DFT results

r2SCAN+U predicts that monoclinic WBaF₇ (space group P2₁/c, No. 14) has a barium 5p occupation number per atom of 5.9, an occupied Ba 5p band centre relative to the VBM of -10.75 eV, a tungsten 5d occupation number per atom of 2.9, an occupied W 5d band centre relative to the VBM of -5.74 eV, a fluorine 2p occupation number per atom of 5.6 and an occupied F 2p band centre relative to the VBM of -4.66 eV.
r2SCAN meta-GGA predicts that gamma-Cu₃SbS₃ has a copper 3d occupation number per atom of 9.8, an occupied Cu 3d band centre relative to the VBM of -2.11 eV, an antimony 5s occupation number per atom of 1.8, an occupied Sb 5s band centre relative to the VBM of -8.91 eV, an antimony 5p occupation number per atom of 2.5 and a sulfur 3p occupation number per atom of 4.8.
r2SCAN+rVV10 predicts that triclinic C₆H₆O₃ (space group P1̄, No. 2) has a carbon 2p occupation number per atom of 2.5, an occupied C 2p band centre relative to the VBM of -5.49 eV, a hydrogen 1s occupation number per atom of 0.6, an occupied H 1s band centre relative to the VBM of -5.98 eV, an oxygen 2p occupation number per atom of 4.3 and an occupied O 2p band centre relative to the VBM of -4.67 eV.
r2SCAN meta-GGA gives trigonal Al₃Zn₉Mo₂ (space group P3̄m1, No. 164) a molybdenum 4d occupation number per atom of 6.2, a barycentre of the filled part of the Mo 4d band referenced to the Fermi energy of -2.33 eV, a zinc 3d occupation number per atom of 10, a barycentre of the filled part of the Zn 3d band referenced to the Fermi energy of -7.72 eV, an aluminum 3p occupation number per atom of 2.5 and a barycentre of the filled part of the Al 3p band referenced to the Fermi energy of -4.13 eV.
r2SCAN+U gives Co2MnV3(PO4)6 (space group P1) a cobalt 3d occupation number per atom of 7.1, an occupied Co 3d band centre relative to the VBM of -4.08 eV, a manganese 3d occupation number per atom of 4.8, an occupied Mn 3d band centre relative to the VBM of -4.55 eV, a vanadium 3d occupation number per atom of 3.0 and an occupied V 3d band centre relative to the VBM of -3.83 eV.
r2SCAN+U gives monoclinic MnCd₂SbO₆ (space group C2/m, No. 12) an antimony 5p occupation number per atom of 1.1, an occupied Sb 5p band centre relative to the VBM of -4.98 eV, an oxygen 2p occupation number per atom of 5.2 and an occupied O 2p band centre relative to the VBM of -2.69 eV.
r2SCAN meta-GGA gives Sr3Ag7Zn2 (space group R-3m) a silver 4d occupation number per atom of 9.9, a barycentre of the filled part of the Ag 4d band referenced to the Fermi energy of -5.03 eV, a zinc 3d occupation number per atom of 10 and a barycentre of the filled part of the Zn 3d band referenced to the Fermi energy of -7.62 eV.
r2SCAN meta-GGA gives tetragonal Ru₅Ta₄Zr (space group P4/mmm, No. 123) a zirconium 4d occupation number per atom of 2.9, a barycentre of the filled part of the Zr 4d band referenced to the Fermi energy of -2.33 eV, a tantalum 5d occupation number per atom of 3.8, a barycentre of the filled part of the Ta 5d band referenced to the Fermi energy of -3.69 eV, a ruthenium 4d occupation number per atom of 7.3 and a barycentre of the filled part of the Ru 4d band referenced to the Fermi energy of -3.41 eV.
r2SCAN meta-GGA predicts that hexagonal Rh₆ScGeP₃ (space group P6̄, No. 174) has a scandium 3d occupation number per atom of 1.8, a barycentre of the filled part of the Sc 3d band referenced to the Fermi energy of -2.82 eV, a rhodium 4d occupation number per atom of 8.3, a barycentre of the filled part of the Rh 4d band referenced to the Fermi energy of -3.16 eV, a germanium 4s occupation number per atom of 1.4 and a barycentre of the filled part of the Ge 4s band referenced to the Fermi energy of -9.88 eV.
r2SCAN meta-GGA predicts that trigonal Np₂ONS (space group P3m1, No. 156) has a nitrogen 2p occupation number per atom of 3.8, an occupied N 2p band centre relative to the VBM of -3.31 eV, a sulfur 3p occupation number per atom of 4.5 and an occupied S 3p band centre relative to the VBM of -3.67 eV.
r2SCAN+rVV10 gives tetragonal CaTlRbI₄ (space group I4mm, No. 107) a rubidium 4p occupation number per atom of 6.0, an occupied Rb 4p band centre relative to the VBM of -10.11 eV, a thallium 6s occupation number per atom of 2.0, an occupied Tl 6s band centre relative to the VBM of -4.23 eV, a thallium 6p occupation number per atom of 0.8 and an iodine 5p occupation number per atom of 5.6.
r2SCAN+rVV10 predicts that RbKHI3 (space group Cmcm) has a rubidium 4p occupation number per atom of 6.0, an occupied Rb 4p band centre relative to the VBM of -9.88 eV, a potassium 3p occupation number per atom of 6.0, an occupied K 3p band centre relative to the VBM of -12.57 eV, a hydrogen 1s occupation number per atom of 0.7 and an occupied H 1s band centre relative to the VBM of -4.74 eV.
r2SCAN meta-GGA predicts that Zr4Ti2In3N3 (space group C2/c) has a zirconium 4d occupation number per atom of 2.8, a barycentre of the filled part of the Zr 4d band referenced to the Fermi energy of -2.85 eV, a titanium 3d occupation number per atom of 2.7, a barycentre of the filled part of the Ti 3d band referenced to the Fermi energy of -2.33 eV, an indium 5s occupation number per atom of 1.1 and a barycentre of the filled part of the In 5s band referenced to the Fermi energy of -5.82 eV.
r2SCAN meta-GGA gives Y2OSeF2 (space group P63/m) an yttrium 4d occupation number per atom of 1.3, an occupied Y 4d band centre relative to the VBM of -3.81 eV, an oxygen 2p occupation number per atom of 4.9, an occupied O 2p band centre relative to the VBM of -2.92 eV, a selenium 4p occupation number per atom of 4.8 and an occupied Se 4p band centre relative to the VBM of -1.30 eV.
r2SCAN meta-GGA gives tetragonal SnGaCu₂Ba (space group P4/nmm, No. 129) a barium 5p occupation number per atom of 6.0, a barycentre of the filled part of the Ba 5p band referenced to the Fermi energy of -13.53 eV, a copper 3d occupation number per atom of 9.7, a barycentre of the filled part of the Cu 3d band referenced to the Fermi energy of -3.16 eV, a gallium 4s occupation number per atom of 1.5 and a barycentre of the filled part of the Ga 4s band referenced to the Fermi energy of -6.33 eV.
r2SCAN meta-GGA predicts that orthorhombic CeTl₂F₆ (space group Immm, No. 71) has a thallium 6s occupation number per atom of 1.9, an occupied Tl 6s band centre relative to the VBM of -1.63 eV, a thallium 6p occupation number per atom of 0.4, an occupied Tl 6p band centre relative to the VBM of -3.07 eV, a cerium 5d occupation number per atom of 1.1 and an occupied Ce 5d band centre relative to the VBM of -3.75 eV.
r2SCAN+rVV10 gives triclinic C₂₂H₂₄CoN₄O₈ (space group P1̄, No. 2) a nitrogen 2p occupation number per atom of 3.2, an occupied N 2p band centre relative to the VBM of -5.94 eV, a hydrogen 1s occupation number per atom of 0.6, an occupied H 1s band centre relative to the VBM of -7.24 eV, a cobalt 3d occupation number per atom of 7.2 and an occupied Co 3d band centre relative to the VBM of -1.69 eV.
r2SCAN meta-GGA gives tetragonal CuPt₄La₂As₃ (space group P4̄m2, No. 115) a copper 3d occupation number per atom of 9.7, a barycentre of the filled part of the Cu 3d band referenced to the Fermi energy of -2.75 eV, an arsenic 4s occupation number per atom of 1.6, a barycentre of the filled part of the As 4s band referenced to the Fermi energy of -12.10 eV, an arsenic 4p occupation number per atom of 3.5 and a barycentre of the filled part of the As 4p band referenced to the Fermi energy of -4.57 eV.
r2SCAN meta-GGA gives orthorhombic Zn₅Pd₅La₂ (space group Pmmm, No. 47) a zinc 3d occupation number per atom of 10 and a barycentre of the filled part of the Zn 3d band referenced to the Fermi energy of -7.46 eV.
r2SCAN meta-GGA gives trigonal Cu₂Pd₃Mn (space group P3̄m1, No. 164) a manganese 3d occupation number per atom of 5.4, a barycentre of the filled part of the Mn 3d band referenced to the Fermi energy of -3.11 eV, a palladium 4d occupation number per atom of 9.5, a barycentre of the filled part of the Pd 4d band referenced to the Fermi energy of -2.96 eV, a copper 3d occupation number per atom of 9.8 and a barycentre of the filled part of the Cu 3d band referenced to the Fermi energy of -2.20 eV.
r2SCAN+rVV10 predicts that triclinic C₁₂H₁₉NNiSi (space group P1̄, No. 2) has a silicon 3p occupation number per atom of 1.9, an occupied Si 3p band centre relative to the VBM of -3.12 eV, a carbon 2p occupation number per atom of 3.0 and an occupied C 2p band centre relative to the VBM of -5.26 eV.
r2SCAN meta-GGA gives tetragonal Pd₃TiCa₂Sb₄ (space group P4̄m2, No. 115) a titanium 3d occupation number per atom of 2.9, a barycentre of the filled part of the Ti 3d band referenced to the Fermi energy of -1.64 eV, a palladium 4d occupation number per atom of 9.5, a barycentre of the filled part of the Pd 4d band referenced to the Fermi energy of -3.36 eV, an antimony 5s occupation number per atom of 1.7 and a barycentre of the filled part of the Sb 5s band referenced to the Fermi energy of -9.83 eV.
r2SCAN+rVV10 gives orthorhombic In₂Cs₃Sb₃ (space group Cmcm, No. 63) a cesium 5p occupation number per atom of 5.9, an occupied Cs 5p band centre relative to the VBM of -9.87 eV, an indium 5s occupation number per atom of 1.2, an occupied In 5s band centre relative to the VBM of -5.79 eV, an indium 5p occupation number per atom of 1.9 and an antimony 5s occupation number per atom of 1.6.
r2SCAN meta-GGA gives tetragonal InAu₂Pd₉ (space group P4/mmm, No. 123) a palladium 4d occupation number per atom of 9.3, a barycentre of the filled part of the Pd 4d band referenced to the Fermi energy of -2.34 eV, a gold 5d occupation number per atom of 9.7, a barycentre of the filled part of the Au 5d band referenced to the Fermi energy of -4.02 eV, an indium 5s occupation number per atom of 1.1 and a barycentre of the filled part of the In 5s band referenced to the Fermi energy of -6.31 eV.